* H-terminated Si0.5Ge0.5(100)-(2×1) with one H per dimer atom, etch step (*Ge)2(*SiH)Ge(OH) + H2O(g) + H2O(g) → (*Ge)(*SiH)Ge(OH)2 + *GeH + H2O(g) (H2O breaking the Ge-Ge back bond, with a second H2O as the proton's relay), periodic slab with a lateral area of 1.22 nm²: r²SCAN+rVV10 (remark: one random arrangement of the alloy) new Ge-O bond length in the product 1.80 Å, new Ge-H bond length in the product 1.53 Å